Simulation summary

compound	symmetry	functional	remark	total (electronic + ionic) dielectric constant
GeInF5	C2/c	DFT-PBEsol	doubtful: it relaxed to a cell whose proportions differ from the given one's by over 8%	9.9